SnZnSe2 [R3m, no. 160] / LDA (remark: doubtful: it includes the strain energy of another functional's geometry) / formation energy -0.38 eV per atom
Zr6ZnAg [Pm-3] / HSE / volume 21.1 Å³ per atom
Na2YBiTe4 [P2/m, no. 10], (100) in-plane biaxial strain of -2% / GGA-PBEsol / lowest optical phonon at the zone centre (negative if imaginary) 33.61 cm⁻¹ / mean electronic relative permittivity 10.32 / long-wavelength refractive index (mean over directions) 3.212
Mg3Hf2ZrIr3Al3 [Imm2, no. 44] / HSE / mean distance from Hf to its 8 nearest neighbours 2.765 Å